Simulation summary

When a Ga atom (with a share of the trapped electrons; neighbours O at 1.90, 1.98 and 1.98 Å; nearest metal Ga at 2.58 Å; 1.62 Å from the defect) at an O vacancy (charge 0; the missing O was bonded to 2 Ga and 1 Zn; nearest metals Ga at 1.6 Å, Ga at 1.8 Å, Zn at 2.5 Å, Ga at 3.0 Å and Ga at 3.3 Å) in a-GaZnO (Ga:Zn = 5:1) is calculated with r²SCAN (remark: a learned potential made the glass), the number of s electrons gained within the atom's sphere on introducing the defect is 0.12.